We ran diffusion Monte Carlo on cohesion (with LDA's fixed nodes) on PBrO4 [I-4, #82] and found that its E_coh (DMC) is 3.56 eV atom⁻¹. We ran diffusion Monte Carlo on cohesion (with LDA's fixed nodes) on BrF5 [Pnma, #62] and found that its E_coh (DMC) is 1.73 eV atom⁻¹. We ran diffusion Monte Carlo on cohesion (with LDA's fixed nodes) on Be2SbO3F [R3, #146] and found that its E_coh (DMC) is 5.16 eV atom⁻¹. We ran diffusion Monte Carlo on cohesion (with LDA's fixed nodes) on Zr3B2P8O24F10 [P-1, #2] and found that its E_coh (DMC) is 5.62 eV atom⁻¹. We ran diffusion Monte Carlo on cohesion (with LDA's fixed nodes) on Cs20P6TeCl14 [P-3, #147] and found that its E_coh (DMC) is 3.12 eV atom⁻¹. When Cs4(CN)I3 [Cm, #8] is calculated with diffusion Monte Carlo on cohesion (with LDA's fixed nodes), the E_coh (DMC) is 3.53 eV atom⁻¹. When Be13Si3B6C2 [P1, #1] is calculated with diffusion Monte Carlo on cohesion (with LDA's fixed nodes), the E_coh (DMC) is 4.53 eV atom⁻¹. We ran diffusion Monte Carlo on cohesion (with LDA's fixed nodes) on chalcopyrite CuAlS2 and found that its E_coh (DMC) is 4.11 eV atom⁻¹. We ran diffusion Monte Carlo on cohesion (with LDA's fixed nodes) on AlBO3 [C2/c, #15] and found that its E_coh (DMC) is 6.59 eV atom⁻¹. We ran diffusion Monte Carlo on cohesion (with LDA's fixed nodes) on Ca2SCl2 [R-3m, #166] and found that its E_coh (DMC) is 4.54 eV atom⁻¹. We ran diffusion Monte Carlo on cohesion (with LDA's fixed nodes) on P3O6F3 [R3m, #160] and found that its E_coh (DMC) is 4.76 eV atom⁻¹. We ran diffusion Monte Carlo on cohesion (with LDA's fixed nodes) on B4C [Cmc2_1, #36] and found that its E_coh (DMC) is 6.46 eV atom⁻¹. In the lab, B4C (rhombohedral, R-3m) shows a cohesive energy of 6.36 eV per atom (atomization energy from thermochemical data at 298 K).